Computed values

At the r2SCAN on HSE06 geometries level, a Mn-on-La substitution (Mn_La) in A-type La2O3 (charge +2, spin 1, about C3v symmetry, nucleus: La with 7 O at 2.35 to 2.73 Å, 4.03 Å from the atom with the most spin, mean of 6 alike) (remark: hardly checked against measurements for such a metal; the isotropic part lacks core polarization) shows an isotropic part of the ¹³⁹La hyperfine tensor of 0.80 MHz and an axial component T of the ¹³⁹La A-tensor (A∥ = a_iso + 2T) of -0.35 MHz.